Simulation summary

MoNbW2 [No. 216], (110) surface plane, 11.2 Å thick | HSE06 (remark: doubtful) | density of electronic states g(E) within roughly 0.2 eV on either side of the Fermi level 0.504 states/eV per atom
LaNiO4Sr [No. 107] | optPBE-vdW | density of electronic states g(E) within roughly 0.2 eV on either side of the Fermi level 0.187 states/eV per atom | spin polarization near EF 2.34 % | maximum spin magnetic moment on a single atom 0.242 μ_B
layered perovskite O4RuSr2 [No. 139], (100) surface plane, 7.7 Å thick | HSE06 | density of electronic states g(E) within roughly 0.2 eV on either side of the Fermi level 0.355 states/eV per atom
MnP-type PdSi [No. 62], (110) surface plane, 5.8 Å thick | r2SCAN+SOC | density of electronic states g(E) within roughly 0.2 eV on either side of the Fermi level 0.413 states/eV per atom
Pt2Si3 [No. 194], (10-10) surface plane, 13.5 Å thick | LDA | density of electronic states g(E) within roughly 0.2 eV on either side of the Fermi level 0.418 states/eV per atom
AgFeY3, film, in (010) orientation,, around 8 Å in thickness, indices relative to the ordered structure's axes | PBEsol | density of electronic states g(E) within roughly 0.2 eV on either side of the Fermi level 1.030 states/eV per atom
ZrTi2C3 [I4/mmm] | r2SCAN+SOC | density of electronic states g(E) within roughly 0.2 eV on either side of the Fermi level 0.125 states/eV per atom
NiTeS2 [R-3m], (11-20) surface, 5.1 Å film | HSE06 | density of electronic states g(E) within roughly 0.2 eV on either side of the Fermi level 0.358 states/eV per atom
AuCa2Pt [No. 123], (110) surface plane, 5.0 Å thick | r2SCAN+SOC (remark: doubtful) | density of electronic states g(E) within roughly 0.2 eV on either side of the Fermi level 0.417 states/eV per atom
AuBiTe [P213], (001) surface, 13.8 Å film | r2SCAN+D3(BJ)-ATM+SOC | density of electronic states g(E) within roughly 0.2 eV on either side of the Fermi level 0.397 states/eV per atom
Ir4Ti4Zr5 [No. 87], (110) surface plane, 7.5 Å thick | HSE06 | density of electronic states g(E) within roughly 0.2 eV on either side of the Fermi level 0.597 states/eV per atom
CaNbBi2O8 [Cmmm], (010) surface, 3.6 Å film | PBEsol | density of electronic states g(E) within roughly 0.2 eV on either side of the Fermi level 0.543 states/eV per atom
As2Ni5Sn [No. 71], (001) surface plane, 5.6 Å thick | WC | density of electronic states g(E) within roughly 0.2 eV on either side of the Fermi level 0.872 states/eV per atom
MnNbRuTi, film, in (110) orientation,, thickness ≈ 9 Å, Re substituted for the outermost Mn | HSE06 | density of electronic states g(E) within roughly 0.2 eV on either side of the Fermi level 0.391 states/eV per atom
BaCu2GaS4 [No. 121], (100) surface plane, 6.3 Å thick | r2SCAN+D3(BJ)-ATM+SOC | density of electronic states g(E) within roughly 0.2 eV on either side of the Fermi level 0.770 states/eV per atom
Hf2InZn [No. 123], (110) surface plane, 10.7 Å thick | HSE06 | density of electronic states g(E) within roughly 0.2 eV on either side of the Fermi level 0.790 states/eV per atom